DFT results

Within LDA, an ultrathin sheet of SbAsP$_{2}$ (P1, No. 1) (layer count 2) (remark: doubtful) is found to have an ionization energy of 3.97 eV.

Within r2SCAN, the (001) surface of rock-salt CaSe (Fm-3m) (14.7 Å film) is found to have an ionization energy of 4.98 eV.

Within HSE06, the (100) face of Pb$_{5}$Se$_{3}$Te$_{2}$ (C2/m, No. 12) (film thickness 6.5 Å) is found to have an ionization energy of 4.92 eV.

An ultrathin sheet of Hf$_{2}$Pt$_{2}$SeS$_{7}$ was studied in PW91 (remark: doubtful), where its ionization energy equals 6.12 eV.

Within PBE, the (11-20) face of MgZnO$_{2}$ (P3m1, No. 156) (film thickness 8.2 Å) is found to have an ionization energy of 5.71 eV.

The (11-20) face of In$_{2}$GaAlN$_{4}$ (P3m1, No. 156) (film thickness 6.7 Å) was studied in PBE, where its ionization energy equals 5.44 eV.

The (001) surface of ε-FeSi (P213) (4.5 Å film) was studied in SCAN (remark: doubtful), where its ionization energy equals 4.86 eV.

Within HSE06, a sheet of Sn3H (with F for the outermost H) (remark: doubtful: the k-points may have missed a band edge, or a crossing of bands) is found to have an ionization energy of 7.29 eV.